Relaxed structures from a DFT study of As on S's site in Zn4SeS3 (P-43m)

They can include metastable forms and reference structures, such as a clean host or a free molecule. Learned potentials proposed many of the starting structures, and made any amorphous part.

A periodic cell (AsS17Se6Zn24, net moment 1 μB), relaxed in HSE06:
48
Lattice="-5.4591 -5.4591 5.4591 -5.4591 5.4591 5.4591 -5.4591 0 -10.9182" pbc="T T T"
Zn -6.853 -1.382 -9.513
Zn -9.513 -1.403 -6.854
Zn -6.976 1.448 -6.788
S -8.104 -2.711 -5.529
Se -5.461 0.037 -5.496
Se -10.933 -0.041 -5.435
S -8.265 2.753 -5.4
Zn -9.425 -4.026 -4.161
Zn -6.838 -1.382 -4.071
Zn -9.546 1.367 -4.027
S -5.47 2.718 -2.752
As -10.88 -2.726 -2.737
S -5.454 -2.724 -2.737
S -8.179 -0.015 -2.722
S -2.728 -0.021 -2.735
S -10.913 2.738 -2.735
Zn -6.846 -4.065 -1.405
Zn -4.059 -1.403 -1.394
Zn -12.279 1.367 -1.438
Zn -6.857 1.4 -1.405
Zn -9.513 4.081 -1.421
Zn -9.422 -1.438 -1.299
Se -10.896 -0.005 -0.001
Se -5.465 -0.006 -0.004
S -8.191 2.737 -0.018
S -8.114 -2.761 0.07
Zn -9.513 -4.073 1.401
Zn -12.311 -1.393 1.389
Zn -6.828 -1.385 1.438
Zn -9.515 1.413 1.391
Zn -4.076 1.39 1.391
Zn -6.856 4.054 1.387
S -5.444 -2.737 2.743
S -13.633 0.011 2.709
S -8.185 0.017 2.73
S -2.743 0.009 2.731
S -5.468 2.718 2.727
Zn -6.856 -4.078 4.046
Zn -9.551 -1.385 4.014
Zn -4.082 4.063 4.05
Zn -6.855 1.398 4.078
S -8.263 -2.768 5.378
Se -5.456 -5.453 5.455
Se -10.912 -0.003 5.455
S -8.184 2.735 5.468
Zn -6.983 -1.457 6.775
Zn -9.52 1.401 6.856
S -8.199 -0.014 8.176

A periodic cell (AsS17Se6Zn24, charge -1), relaxed in HSE06:
48
Lattice="-5.4591 -5.4591 5.4591 -5.4591 5.4591 5.4591 -5.4591 0 -10.9182" pbc="T T T"
Zn -6.853 -1.389 -9.522
Zn -6.857 1.383 -6.864
Zn -9.523 -1.414 -6.839
S -8.169 -2.746 -5.481
Se -5.471 -0.043 -5.432
S -8.206 2.715 -5.45
Zn -9.516 -4.071 -4.063
Zn -9.52 1.393 -4.056
Zn -6.883 -1.416 -4.041
As -10.917 -2.735 -2.733
S -5.471 -2.729 -2.702
S -8.165 0.027 -2.717
S -2.729 -0.013 -2.736
S -10.915 2.73 -2.737
Zn -6.889 -4.066 -1.4
Zn -9.519 -1.398 -1.398
Zn -4.062 -1.397 -1.397
Zn -12.31 1.395 -1.415
Zn -6.844 1.418 -1.41
Zn -9.522 4.067 -1.406
S -8.165 -2.723 0.03
Se -10.906 0.027 0.019
Se -5.46 0.003 0
S -8.185 2.732 -0.002
Zn -9.515 -4.073 1.377
Zn -12.31 -1.415 1.372
Zn -6.853 -1.396 1.419
Zn -9.531 1.427 1.41
Zn -4.029 1.392 1.388
Zn -6.852 4.064 1.387
S -10.903 -2.733 2.709
S -5.471 -2.733 2.742
S -13.622 -0.039 2.718
S -8.189 0.02 2.725
S -2.753 -0.037 2.73
S -5.446 2.727 2.693
Zn -9.522 -1.398 4.035
Zn -6.846 1.426 4.041
Zn -6.862 -4.074 4.069
S -8.208 -2.724 5.421
Se -10.916 0.006 5.448
Se -5.469 0.029 5.429
Se -5.443 5.422 5.424
S -8.191 2.732 5.452
Zn -6.857 -1.397 6.851
Zn -9.53 1.416 6.864
S -8.207 0.029 8.17
Zn -9.494 -1.418 9.493

A periodic cell (AsS17Se6Zn24, net moment 1 μB), relaxed in HSE06:
48
Lattice="-5.4591 -5.4591 5.4591 -5.4591 5.4591 5.4591 -5.4591 0 -10.9182" pbc="T T T"
Zn -6.851 -1.394 -9.52
Zn -9.517 -1.423 -6.846
Zn -7.003 1.424 -6.84
S -8.115 -2.72 -5.512
Se -5.456 0.056 -5.527
Se -10.925 -0.065 -5.404
S -8.248 2.747 -5.425
Zn -9.441 -4.068 -4.149
Zn -6.837 -1.371 -4.084
Zn -9.529 1.375 -4.028
S -5.453 2.719 -2.75
As -10.832 -2.729 -2.738
S -5.456 -2.707 -2.735
S -8.156 0.008 -2.727
S -2.733 -0.013 -2.739
S -10.908 2.736 -2.738
Zn -6.853 -4.057 -1.412
Zn -4.055 -1.401 -1.395
Zn -12.274 1.378 -1.424
Zn -6.849 1.413 -1.403
Zn -9.5 4.077 -1.426
Zn -9.44 -1.394 -1.323
S -8.126 -2.743 0.047
Se -10.89 0.017 0.017
Se -5.471 -0.011 -0.009
S -8.186 2.741 -0.012
Zn -9.505 -4.062 1.389
Zn -12.294 -1.403 1.381
Zn -6.839 -1.387 1.431
Zn -9.512 1.426 1.406
Zn -4.086 1.381 1.386
Zn -6.854 4.054 1.396
S -5.459 -2.734 2.744
S -13.615 -0.01 2.705
S -8.184 0.017 2.737
S -2.764 -0.017 2.717
S -5.472 2.701 2.728
Zn -9.545 -1.384 4.024
Zn -4.088 4.049 4.046
Zn -6.861 -4.08 4.051
Zn -6.853 1.379 4.092
S -8.253 -2.767 5.401
Se -5.462 5.442 5.44
Se -10.917 0 5.456
S -8.187 2.724 5.467
Zn -7.013 -1.44 6.823
Zn -9.53 1.406 6.86
S -8.213 0.004 8.197

A periodic cell (AsS17Se6Zn24, charge +3, net moment 2 μB), relaxed in HSE06:
48
Lattice="-5.4591 -5.4591 5.4591 -5.4591 5.4591 5.4591 -5.4591 0 -10.9182" pbc="T T T"
Zn -7.2 1.171 -6.589
S -8.121 -2.697 -5.465
Se -5.394 0.069 -5.526
Se -10.938 -0.053 -5.414
S -8.363 2.739 -5.412
Zn -9.171 -4.367 -4.374
Zn -6.726 -1.382 -4.116
Zn -9.631 1.371 -3.995
S -8.044 0.088 -2.838
S -2.73 -0.012 -2.729
S -10.946 2.75 -2.717
As -11.309 -2.045 -2.059
Zn -12.416 1.472 -1.537
Zn -4.036 -1.387 -1.381
Zn -6.749 1.454 -1.401
Zn -9.525 4.061 -1.439
Zn -8.82 -1.152 -1.176
Se -11.061 -0.374 -0.393
S -8.184 2.73 -0.068
Se -5.454 -0.007 -0.007
S -8.042 -2.806 0.061
Se -0.092 0.054 0.068
Zn -9.482 -4.067 1.425
Zn -1.454 -1.411 1.43
Zn -4.13 1.409 1.428
Zn -6.872 4.071 1.392
Zn -12.379 -1.558 1.452
Zn -6.774 -1.381 1.452
Zn -9.237 1.611 1.597
S -10.864 -2.716 2.69
S -13.569 -0.03 2.725
S -8.175 -0.032 2.735
S -2.809 -0.021 2.739
S -10.886 2.721 2.694
S -5.531 2.712 2.739
S -5.479 -2.74 2.775
Zn -6.902 -4.043 4.046
Zn -12.217 1.368 4.037
Zn -9.539 -1.393 4.054
Zn -4.107 -1.443 4.07
Zn -6.87 1.388 4.102
Zn -4.247 4.071 4.077
S -8.259 -2.765 5.456
Se -10.915 -0.032 5.46
S -8.198 2.725 5.473
Zn -7.24 -1.143 6.645
Zn -9.617 1.471 6.809
S -8.374 0.049 8.224

A periodic cell (AsS17Se6Zn24, charge +3, net moment 2 μB), relaxed in DD-RSH-CAM with forces of up to 0.13 eV/Å left:
48
Lattice="-5.4591 -5.4591 5.4591 -5.4591 5.4591 5.4591 -5.4591 0 -10.9182" pbc="T T T"
Zn -7.211 1.165 -6.591
S -8.119 -2.684 -5.456
Se -5.387 0.084 -5.542
Se -10.935 -0.06 -5.407
S -8.364 2.756 -5.419
Zn -9.192 -4.337 -4.348
Zn -6.711 -1.371 -4.124
Zn -9.631 1.379 -3.999
S -8.034 0.1 -2.855
S -2.733 -0.023 -2.732
S -10.949 2.753 -2.717
As -11.303 -2.021 -2.036
Zn -12.413 1.477 -1.525
Zn -4.038 -1.399 -1.383
Zn -6.744 1.46 -1.41
Zn -9.523 4.064 -1.446
Zn -8.786 -1.131 -1.164
Se -11.032 -0.349 -0.376
S -8.193 2.721 -0.078
Se -5.464 -0.016 -0.016
S -8.035 -2.813 0.064
Se -0.098 0.066 0.085
Zn -9.478 -4.069 1.425
Zn -12.377 -1.546 1.449
Zn -1.459 -1.414 1.427
Zn -4.139 1.403 1.425
Zn -6.88 4.06 1.384
Zn -6.77 -1.39 1.459
Zn -9.26 1.582 1.573
S -10.861 -2.711 2.681
S -13.567 -0.022 2.729
S -8.179 -0.041 2.731
S -2.817 -0.025 2.732
S -10.888 2.715 2.687
S -5.537 2.707 2.738
S -5.476 -2.749 2.781
Zn -6.907 -4.051 4.044
Zn -12.211 1.365 4.041
Zn -9.537 -1.4 4.055
Zn -4.105 -1.446 4.073
Zn -6.868 1.373 4.1
Zn -4.266 4.078 4.081
S -8.264 -2.777 5.455
Se -10.91 -0.041 5.465
S -8.195 2.713 5.47
Zn -7.25 -1.145 6.637
Zn -9.613 1.465 6.814
S -8.368 0.045 8.24

A periodic cell (AsS17Se6Zn24, charge +2, net moment 1 μB), relaxed in DD-RSH-CAM:
48
Lattice="-5.4591 -5.4591 5.4591 -5.4591 5.4591 5.4591 -5.4591 0 -10.9182" pbc="T T T"
Se -5.566 0.105 -10.772
Zn -6.929 -1.4 -9.44
Zn -9.573 -1.423 -6.792
Zn -7.176 1.38 -6.714
Se -5.407 0.147 -5.605
S -8.1 -2.687 -5.453
S -8.434 2.742 -5.374
Se -10.992 -0.1 -5.332
Zn -9.218 -4.252 -4.259
Zn -6.699 -1.317 -4.167
Zn -9.642 1.346 -3.965
S -7.993 0.114 -2.844
S -2.735 0.003 -2.732
S -10.973 2.73 -2.679
As -11.068 -2.207 -2.21
Zn -8.856 -1.421 -1.459
Zn -12.404 1.384 -1.48
Zn -9.528 4.081 -1.456
Zn -4.042 -1.392 -1.397
Zn -6.749 1.475 -1.412
Se -11.032 -0.47 -0.482
S -8.19 2.748 -0.071
Se -5.457 0.004 -0.02
S -7.985 -2.8 0.071
Zn -9.474 -4.049 1.387
Zn -12.362 -1.531 1.362
Zn -6.786 -1.354 1.448
Zn -4.142 1.403 1.445
Zn -6.874 4.066 1.406
Zn -9.289 1.55 1.518
S -10.861 -2.692 2.667
S -13.542 -0.032 2.715
S -8.185 -0.013 2.741
S -10.888 2.727 2.656
S -5.493 -2.71 2.798
S -2.833 -0.007 2.778
S -5.54 2.713 2.779
Zn -12.199 1.359 4.038
Zn -6.911 -4.033 4.07
Zn -9.53 -1.398 4.058
Zn -6.872 1.367 4.146
Zn -4.262 4.105 4.132
S -8.277 -2.763 5.479
Se -10.9 -0.036 5.474
S -8.204 2.741 5.486
Zn -7.229 -1.267 6.838
Zn -9.626 1.49 6.837
S -8.431 0.072 8.25

A periodic cell (AsS17Se6Zn24, charge +1, net moment 2 μB), relaxed in DD-RSH-CAM:
48
Lattice="-5.4591 -5.4591 5.4591 -5.4591 5.4591 5.4591 -5.4591 0 -10.9182" pbc="T T T"
Zn -6.877 -1.39 -9.494
Zn -7.113 1.345 -6.801
Se -5.434 0.093 -5.565
S -8.088 -2.706 -5.503
Se -10.939 -5.367 -5.363
Se -10.953 -0.075 -5.385
S -8.285 2.752 -5.426
Zn -9.261 -4.112 -4.122
Zn -6.771 -1.358 -4.114
Zn -9.562 1.381 -4.028
S -8.1 0.039 -2.789
As -10.917 -2.742 -2.74
S -2.727 -0.013 -2.733
S -10.916 2.746 -2.735
Zn -4.048 -1.418 -1.41
Zn -9.244 -1.33 -1.35
Zn -12.272 1.382 -1.441
Zn -6.823 1.436 -1.4
Zn -9.496 4.068 -1.433
Se -10.882 -0.074 -0.082
S -8.103 -2.763 0.017
Se -5.473 -0.024 -0.025
S -8.198 2.731 -0.022
Zn -9.487 -4.063 1.391
Zn -12.273 -1.452 1.36
Zn -6.836 -1.388 1.427
Zn -9.506 1.374 1.363
Zn -4.133 1.394 1.402
Zn -6.867 4.04 1.402
S -10.89 -2.743 2.696
S -13.541 -0.041 2.725
S -8.188 -0.001 2.725
S -2.832 -0.039 2.725
S -10.893 2.727 2.678
S -5.485 -2.741 2.754
S -5.481 2.727 2.772
Zn -9.542 -1.388 4.023
Zn -12.242 1.392 4.048
Zn -6.886 -4.061 4.062
Zn -4.101 -1.45 4.091
Zn -6.87 1.373 4.088
Zn -4.144 4.102 4.103
S -8.273 -2.761 5.432
Se -10.903 -0.024 5.476
S -8.176 2.732 5.472
Zn -7.132 -1.333 6.806
Zn -9.553 1.438 6.849
S -8.276 0.043 8.237

A periodic cell (AsS17Se6Zn24, net moment 1 μB), relaxed in DD-RSH-CAM with forces of up to 0.11 eV/Å left:
48
Lattice="-5.4591 -5.4591 5.4591 -5.4591 5.4591 5.4591 -5.4591 0 -10.9182" pbc="T T T"
Zn -6.854 -1.382 -9.513
Zn -9.515 -1.401 -6.854
Zn -6.99 1.449 -6.778
S -8.094 -2.704 -5.537
Se -5.462 0.04 -5.501
Se -10.936 -0.044 -5.432
S -8.276 2.76 -5.391
Zn -9.411 -4.03 -4.177
Zn -6.834 -1.379 -4.072
Zn -9.549 1.363 -4.023
S -5.471 2.716 -2.754
As -10.876 -2.726 -2.737
S -5.454 -2.723 -2.736
S -8.178 -0.017 -2.72
S -2.728 -0.023 -2.735
S -10.914 2.74 -2.735
Zn -6.844 -4.067 -1.406
Zn -4.06 -1.403 -1.393
Zn -12.276 1.363 -1.441
Zn -6.857 1.4 -1.404
Zn -9.513 4.081 -1.42
Zn -9.407 -1.435 -1.283
Se -10.895 -0.004 0
Se -5.466 -0.005 -0.005
S -8.191 2.738 -0.018
S -8.103 -2.768 0.08
Zn -9.514 -4.076 1.402
Zn -12.311 -1.392 1.389
Zn -6.824 -1.381 1.442
Zn -9.515 1.415 1.391
Zn -4.078 1.388 1.391
Zn -6.855 4.053 1.386
S -5.443 -2.738 2.745
S -13.634 0.012 2.709
S -8.184 0.021 2.73
S -2.743 0.009 2.731
S -5.468 2.717 2.727
Zn -6.856 -4.081 4.045
Zn -9.555 -1.381 4.01
Zn -4.084 4.064 4.049
Zn -6.853 1.397 4.081
S -8.273 -2.775 5.367
Se -5.457 -5.454 5.457
Se -10.912 -0.003 5.456
S -8.183 2.736 5.468
Zn -6.998 -1.458 6.763
Zn -9.52 1.402 6.855
S -8.199 -0.014 8.175

A periodic cell (AsS17Se6Zn24, charge -1), relaxed in DD-RSH-CAM:
48
Lattice="-5.4591 -5.4591 5.4591 -5.4591 5.4591 5.4591 -5.4591 0 -10.9182" pbc="T T T"
Zn -6.85 -1.387 -9.522
Zn -6.858 1.374 -6.859
Zn -9.53 -1.42 -6.829
S -8.16 -2.752 -5.483
Se -5.47 -0.048 -5.424
S -8.211 2.705 -5.443
Zn -9.516 -4.084 -4.073
Zn -9.53 1.385 -4.053
Zn -6.888 -1.419 -4.038
As -10.915 -2.737 -2.734
S -5.472 -2.732 -2.7
S -8.164 0.034 -2.714
S -2.728 -0.011 -2.732
S -10.917 2.731 -2.733
Zn -6.892 -4.069 -1.397
Zn -14.945 -1.421 -1.427
Zn -9.517 -1.392 -1.391
Zn -4.068 -1.391 -1.395
Zn -12.306 1.384 -1.417
Zn -6.839 1.419 -1.405
Zn -9.524 4.072 -1.405
S -8.161 -2.723 0.037
Se -10.905 0.036 0.026
Se -5.456 0.009 0.005
S -8.182 2.737 -0.002
Zn -9.517 -4.077 1.375
Zn -12.305 -1.418 1.363
Zn -6.85 -1.388 1.417
Zn -9.529 1.429 1.409
Zn -4.023 1.392 1.39
Zn -6.85 4.069 1.386
S -10.901 -2.733 2.707
S -5.475 -2.732 2.741
S -13.615 -0.044 2.717
S -8.187 0.026 2.726
S -2.761 -0.049 2.733
S -5.444 2.731 2.69
Zn -9.527 -1.389 4.033
Zn -6.844 1.43 4.041
Zn -6.858 -4.075 4.076
S -8.215 -2.721 5.413
Se -10.916 0.008 5.447
Se -5.471 0.033 5.425
S -8.191 2.739 5.449
Se -5.447 5.409 5.413
Zn -6.858 -1.394 6.843
Zn -9.535 1.421 6.855
S -8.214 0.031 8.161

A periodic cell (AsS17Se6Zn24, net moment 1 μB), relaxed in DD-RSH-CAM:
48
Lattice="-5.4591 -5.4591 5.4591 -5.4591 5.4591 5.4591 -5.4591 0 -10.9182" pbc="T T T"
Zn -6.852 -1.395 -9.521
Zn -9.519 -1.423 -6.845
Zn -7.016 1.425 -6.838
S -8.107 -2.715 -5.517
Se -5.457 0.064 -5.535
Se -10.929 -0.073 -5.397
S -8.255 2.751 -5.418
Zn -9.427 -4.08 -4.165
Zn -6.832 -1.366 -4.088
Zn -9.533 1.372 -4.025
S -5.454 2.717 -2.751
As -10.821 -2.729 -2.739
S -5.458 -2.705 -2.736
S -8.152 0.008 -2.728
S -2.734 -0.016 -2.739
S -10.908 2.739 -2.738
Zn -6.852 -4.058 -1.412
Zn -4.056 -1.402 -1.394
Zn -12.271 1.375 -1.427
Zn -6.849 1.414 -1.401
Zn -9.501 4.077 -1.425
Zn -9.425 -1.384 -1.307
Se -10.89 0.022 0.021
Se -5.471 -0.011 -0.01
S -8.186 2.743 -0.011
S -8.119 -2.748 0.055
Zn -9.506 -4.066 1.39
Zn -12.293 -1.404 1.38
Zn -6.836 -1.384 1.434
Zn -9.51 1.429 1.408
Zn -4.087 1.381 1.385
Zn -6.852 4.054 1.396
S -5.46 -2.735 2.745
S -13.613 -0.012 2.706
S -8.183 0.02 2.738
S -2.768 -0.02 2.715
S -5.473 2.699 2.729
Zn -6.862 -4.082 4.049
Zn -9.549 -1.381 4.02
Zn -4.089 4.048 4.045
Zn -6.849 1.376 4.097
S -8.261 -2.771 5.392
Se -5.465 5.439 5.437
Se -10.917 0.001 5.457
S -8.186 2.724 5.467
Zn -7.028 -1.442 6.819
Zn -9.532 1.408 6.859
S -8.217 0.007 8.197

A periodic cell (AsS17Se6Zn24, charge +3), relaxed in DD-RSH-CAM:
48
Lattice="-5.4591 -5.4591 5.4591 -5.4591 5.4591 5.4591 -5.4591 0 -10.9182" pbc="T T T"
Se -5.595 0.137 -10.724
Zn -6.942 -1.406 -9.419
Zn -9.596 -1.475 -6.748
Zn -7.337 1.36 -6.744
Se -5.377 0.323 -5.747
S -8.05 -2.679 -5.454
S -8.471 2.76 -5.384
Se -10.976 -0.239 -5.139
Zn -9.183 -4.25 -4.277
Zn -6.633 -1.247 -4.239
Zn -9.629 1.365 -3.927
S -7.932 0.147 -2.887
S -2.746 -0.008 -2.748
S -10.962 2.741 -2.656
As -10.988 -2.226 -2.203
Zn -8.712 -1.367 -1.452
Zn -12.42 1.397 -1.506
Zn -9.501 4.118 -1.475
Zn -4.027 -1.407 -1.393
Zn -6.721 1.515 -1.42
Se -10.967 -0.536 -0.555
S -8.186 2.762 -0.087
Se -5.472 -0.01 -0.043
S -7.933 -2.804 0.057
Zn -12.386 -1.548 1.349
Zn -9.437 -4.021 1.378
Zn -4.21 1.384 1.449
Zn -6.872 4.051 1.411
Zn -6.767 -1.356 1.463
Zn -9.224 1.572 1.55
S -10.849 -2.673 2.623
S -10.862 2.761 2.607
S -13.5 -0.024 2.692
S -5.508 -2.726 2.824
S -2.92 -0.052 2.773
S -8.151 -0.019 2.771
S -5.574 2.678 2.827
Zn -9.549 -1.388 4.034
Zn -12.147 1.371 4.009
Zn -6.934 -4.056 4.066
Zn -6.866 1.312 4.231
Zn -4.35 4.117 4.167
S -8.351 -2.809 5.453
Se -10.894 -0.039 5.482
S -8.203 2.722 5.516
Zn -7.442 -1.264 6.789
Zn -9.64 1.486 6.863
S -8.463 0.051 8.308

A periodic cell (AsS17Se6Zn24, charge +1, atomic moments summing to 1.2 μB), relaxed in r2SCAN:
48
Lattice="-5.4591 -5.4591 5.4591 -5.4591 5.4591 5.4591 -5.4591 0 -10.9182" pbc="T T T"
Zn -7.069 1.375 -6.821
S -8.104 -2.713 -5.495
Se -5.44 0.064 -5.549
Se -10.935 -5.397 -5.377
Se -10.95 -0.065 -5.393
S -8.269 2.745 -5.432
Zn -9.308 -4.08 -4.099
Zn -6.785 -1.373 -4.097
Zn -9.559 1.386 -4.028
S -8.12 0.027 -2.78
As -10.918 -2.738 -2.738
S -2.727 0 -2.733
S -10.916 2.748 -2.732
Zn -9.284 -1.36 -1.371
Zn -4.046 -1.405 -1.41
Zn -12.281 1.386 -1.443
Zn -6.821 1.426 -1.408
Zn -9.487 4.069 -1.434
Se -10.885 -0.063 -0.079
S -8.106 -2.757 0.009
Se -5.463 -0.009 -0.015
S -8.178 2.733 -0.026
Zn -9.491 -4.063 1.382
Zn -12.272 -1.451 1.36
Zn -6.833 -1.382 1.423
Zn -1.428 -1.392 1.429
Zn -9.496 1.38 1.356
Zn -4.119 1.393 1.412
Zn -6.868 4.053 1.403
S -10.887 -2.743 2.699
S -5.486 -2.739 2.75
S -13.558 -0.033 2.705
S -8.188 0.003 2.725
S -2.815 -0.031 2.745
S -10.88 2.725 2.685
S -5.492 2.722 2.764
Zn -9.544 -1.382 4.027
Zn -12.251 1.391 4.036
Zn -6.878 -4.062 4.069
Zn -4.1 -1.451 4.092
Zn -6.88 1.382 4.093
Zn -4.132 4.085 4.09
S -8.267 -2.756 5.437
Se -10.913 -0.01 5.464
S -8.197 2.734 5.477
Zn -7.091 -1.364 6.825
Zn -9.558 1.426 6.856
S -8.259 0.026 8.226
